Within DD-PBE0, vacant O site in amorphous In–Ga oxide (In:Ga = 1:2) (180-atom sample no. 8, Fermi level at the conduction band minimum, against ½O2) (remark: a learned potential made the glass; not checked against measurements; corrected for the glass's own relaxation; a lower path may be missing) is found to have a lowest formation energy plus long-range migration barrier (charge +2) of 5.01 eV.
an O vacancy in amorphous In-Ga oxide (In:Ga = 1:1) (180-atom sample no. 6, Fermi level at the conduction band minimum, against ½O2) was studied in HSE06 (relaxed in HSE06) (remark: a learned potential made the glass; not checked against measurements), where its lowest formation energy plus long-range migration barrier (charge +2) equals 3.50 eV.
Within HSE06 (relaxed in HSE06), interstitial H in amorphous In-Ga-Zn-O with an In:Ga:Zn atomic ratio of 3:1:1 (168-atom sample no. 1, Fermi level at the conduction band minimum, against ½H2) (remark: a learned potential made the glass; the activation energy is too high, to judge by measurements) is found to have a lowest formation energy plus long-range migration barrier (charge +1) of 0.04 eV.
a-In-Zn-O (In:Zn = 1:5) containing an H_i defect (150-atom sample no. 3, Fermi level at the conduction band minimum, against ½H2) was studied in HISS (remark: a learned potential made the glass; the activation energy is too high, to judge by measurements), where its lowest formation energy plus long-range migration barrier (charge +1) equals 0.46 eV.
Within HSE06, vacant O site in amorphous In–Ga oxide (In:Ga = 3:1) (180-atom sample no. 2, Fermi level at the conduction band minimum, against ½O2) (remark: a learned potential made the glass; not checked against measurements) is found to have a lowest formation energy plus long-range migration barrier (charge +2) of 3.00 eV.
Within HSE06, H_i in low-density a-InGaZnO₄ (ρ = 5.24 g/cm³) (168-atom sample no. 6, Fermi level at the conduction band minimum, against ½H2) (remark: a learned potential made the glass; the activation energy is too high, to judge by measurements) is found to have a lowest formation energy plus long-range migration barrier (charge +1) of 0.60 eV.
vacant O site in amorphous In–Zn oxide (In:Zn = 5:1) (174-atom sample no. 4, Fermi level at the conduction band minimum, against ½O2) was studied in DD-PBE0 (remark: a learned potential made the glass; not checked against measurements; corrected for the glass's own relaxation), where its lowest formation energy plus long-range migration barrier (charge +2) equals 2.81 eV.
Within DD-PBE0, vacant O site in amorphous Ga–Zn oxide (Ga:Zn = 2:1) (168-atom sample no. 8, Fermi level at the conduction band minimum, against ½O2) (remark: a learned potential made the glass; not checked against measurements; corrected for the glass's own relaxation) is found to have a lowest formation energy plus long-range migration barrier (charge +2) of 6.34 eV.
vacant O site in amorphous In–Zn oxide (In:Zn = 2:1) (168-atom sample no. 4, Fermi level at the conduction band minimum, against ½O2) was studied in HSE06 (remark: a learned potential made the glass; not checked against measurements), where its lowest formation energy plus long-range migration barrier (charge +2) equals 2.37 eV.
an O vacancy in amorphous In-Ga-Zn oxide (In:Ga:Zn = 1:3:6) (154-atom sample no. 5, Fermi level at the conduction band minimum, against ½O2) was studied in HSE06 (remark: a learned potential made the glass; not checked against measurements), where its lowest formation energy plus long-range migration barrier (charge +2) equals 4.11 eV.
Within DD-PBE0, an O vacancy in amorphous In-Ga-Zn oxide (In:Ga:Zn = 5:1:6) (162-atom sample no. 5, Fermi level at the conduction band minimum, against ½O2) (remark: a learned potential made the glass; not checked against measurements) is found to have a lowest formation energy plus long-range migration barrier (charge +2) of 3.83 eV.
Within HSE06 (relaxed in HSE06), a-Ga-Zn-O (Ga:Zn = 1:1) containing an H_i defect (162-atom sample no. 2, Fermi level at the conduction band minimum, against ½H2) (remark: a learned potential made the glass; the activation energy is too high, to judge by measurements) is found to have a lowest formation energy plus long-range migration barrier (charge +1) of 0.92 eV.
Within DD-PBE0, vacant O site in amorphous In–Ga–Zn oxide (In:Ga:Zn = 3:2:1) (174-atom sample no. 4, Fermi level at the conduction band minimum, against ½O2) (remark: a learned potential made the glass; not checked against measurements; corrected for the glass's own relaxation; a lower path may be missing) is found to have a lowest formation energy plus long-range migration barrier (charge +2) of 3.98 eV.
interstitial H in amorphous In-Ga-Zn oxide (In:Ga:Zn = 1:1:2) (162-atom sample no. 2, Fermi level at the conduction band minimum, against ½H2) was studied in DD-PBE0 (remark: a learned potential made the glass; the activation energy is too high, to judge by measurements), where its lowest formation energy plus long-range migration barrier (charge +1) equals 0.81 eV.
interstitial H in amorphous In-Ga-Zn-O with an In:Ga:Zn atomic ratio of 3:1:2 (168-atom sample no. 2, Fermi level at the conduction band minimum, against ½H2) was studied in HISS (remark: a learned potential made the glass; the activation energy is too high, to judge by measurements; the highest saddle's energy is only estimated), where its lowest formation energy plus long-range migration barrier (charge +1) equals 0.39 eV.
vacant O site in amorphous Ga–Zn oxide (Ga:Zn = 5:1) (174-atom sample no. 2, Fermi level at the conduction band minimum, against ½O2) was studied in HSE06 (relaxed in HSE06) (remark: a learned potential made the glass; not checked against measurements), where its lowest formation energy plus long-range migration barrier (charge +2) equals 5.29 eV.
interstitial H in amorphous In-Ga oxide (In:Ga = 2:1) (180-atom sample no. 5, Fermi level at the conduction band minimum, against ½H2) was studied in r2SCAN (remark: a learned potential made the glass; the activation energy is too high, to judge by measurements), where its lowest formation energy plus long-range migration barrier (charge +1) equals -0.08 eV.
Within r2SCAN, vacant O site in amorphous In–Ga–Zn oxide (In:Ga:Zn = 2:1:1) (171-atom sample no. 8, Fermi level at the conduction band minimum, against ½O2) (remark: a learned potential made the glass; not checked against measurements) is found to have a lowest formation energy plus long-range migration barrier (charge +2) of 3.14 eV.
Within HSE06, interstitial H in amorphous In-Ga-Zn-O with an In:Ga:Zn atomic ratio of 1:2:1 (171-atom sample no. 2, Fermi level at the conduction band minimum, against ½H2) (remark: a learned potential made the glass; the activation energy is too high, to judge by measurements) is found to have a lowest formation energy plus long-range migration barrier (charge +1) of 0.27 eV.
an O vacancy in amorphous In-Ga-Zn oxide (In:Ga:Zn = 2:3:1) (174-atom sample no. 7, Fermi level at the conduction band minimum, against ½O2) was studied in HISS (remark: a learned potential made the glass; not checked against measurements; a lower path may be missing), where its lowest formation energy plus long-range migration barrier (charge +2) equals 4.56 eV.
vacant O site in amorphous In–Ga–Zn oxide (In:Ga:Zn = 1:3:2) (168-atom sample no. 6, Fermi level at the conduction band minimum, against ½O2) was studied in r2SCAN (remark: a learned potential made the glass; not checked against measurements), where its lowest formation energy plus long-range migration barrier (charge +2) equals 4.15 eV.